DFT results

1. Ni4Co4Si3Ge in Pm, on the lattice of Pt4Co4Si3Ge: hybrid DFT (HSE06) net magnetic moment 0.55 μB/atom
2. BiCu3O4 in #121: OFR2 net magnetic moment 0.07 μB/atom
3. Co3Ga4Pt in #146, AFM, alternating (0001) planes: hybrid DFT (HSE06) net magnetic moment 0.00 μB/atom
4. Br6NbV in #225, under 1 GPa pressure: DFT-PBEsol net magnetic moment 0.24 μB/atom
5. B2Fe2N3Y3 in #139, AFM, alternating (101) planes: hybrid DFT (HSE06) net magnetic moment 0.00 μB/atom
6. ZrVSe4 in P2/m: r²SCAN+rVV10 net magnetic moment 0.19 μB/atom
7. C6H6Cl6FeO9Ru2 in #2, under 1 GPa pressure: TASK net magnetic moment 0.13 μB/atom
8. MnO4Rb3 in #121, under 1 GPa pressure: PBEsol+U net magnetic moment 0.25 μB/atom
9. Al4CoNbNi2 in #123: DFT (r2SCAN) net magnetic moment 0.18 μB/atom
10. MnTeS2 in R-3m: DFT (r2SCAN) net magnetic moment 1.06 μB/atom
11. Mg6MnAs2 in P-62m, +1.5% uniaxial strain along [0001]: hybrid DFT (HSE06) net magnetic moment 0.47 μB/atom
12. SrGd2NiO5 in Immm: BEEF-vdW net magnetic moment 1.78 μB/atom
13. AuGaU in #194: DFT-PBEsol net magnetic moment 0.92 μB/atom
14. GdNbO4 in #88: v2-sregTM net magnetic moment 1.17 μB/atom
15. V5Ge3 in P63/mcm, -3% biaxial strain in the (0001) plane: DFT (r2SCAN) net magnetic moment 0.24 μB/atom
16. PbOsF6 in R-3m: SCAN+rVV10 net magnetic moment 0.25 μB/atom
17. CrF2Sn2Te2 in #115, (001) plane strained biaxially by +4.5%, remaining dimensions unchanged: DFT (r2SCAN) (remark: not the ground state) net magnetic moment 0.00 μB/atom
18. AlCu6Ti5 in #71, +1.6% (010) biaxial strain: DFT (r2SCAN) net magnetic moment 0.38 μB/atom
19. CoMnSi in #189: DFT (r2SCAN) net magnetic moment 1.29 μB/atom
20. rutile O2V in #136, under +0.75% shear between [110] and [001]: mBEEF net magnetic moment 0.33 μB/atom
21. CoFeNi6 in #63: DFT (r2SCAN) net magnetic moment 1.17 μB/atom
22. Fe2Ge3RuTi3 in #46: DFT-PBE net magnetic moment 0.00 μB/atom
23. As2Ca2Cl2OTi2 in #139, +0.75% (001) biaxial strain: DFT (r2SCAN) net magnetic moment 0.16 μB/atom
24. ordered Hf0.5Zr0.5VN2 in #156: mBEEF net magnetic moment 0.20 μB/atom